First-principles data

Cs$_4$Pb$_8$Sn (space group I4mm, tetragonal) by hybrid DFT (HSE06) -> theoretical VBM–CBM gap 1.12 eV
WS$_4$ (space group P$\bar{1}$, triclinic) by r2SCAN+rVV10 -> theoretical VBM–CBM gap 0.61 eV
CuAl$_3$O$_6$ (space group Ia$\bar{3}$, cubic) by DFT (r2SCAN) -> theoretical VBM–CBM gap 1.23 eV
LaB$_2$ (space group P6/mmm, hexagonal) by DFT (r2SCAN) -> theoretical VBM–CBM gap 0.00 eV
Cs$_3$HSe$_2$O$_8$ phase III by hybrid DFT (HSE06) -> theoretical VBM–CBM gap 6.07 eV
ordered Cd$_{0.5}$Zn$_{0.5}$O (space group P$\bar{4}$m2, tetragonal) by hybrid DFT (HSE06) -> theoretical VBM–CBM gap 1.45 eV
Ba3Gd4O9 (space group R32) by hybrid DFT (HSE06) -> theoretical VBM–CBM gap 4.60 eV
Y3CuO5 (space group Pbam) by DFT (r2SCAN) -> theoretical VBM–CBM gap 1.64 eV